Simulation summary

According to DD-r2SCAN, a Mo_i center in baddeleyite-type HfO2 (M_tot = 2 μ_B at q = +2, M_tot = 1 μ_B at q = +1, metastable state at q = +1) (remark: such values missed their lab check) has a vertical emission energy for radiative capture of an electron by the defect in charge state +2 of 1.54 eV and a vertical photoionisation energy for electron release from charge state +1 of 3.38 eV.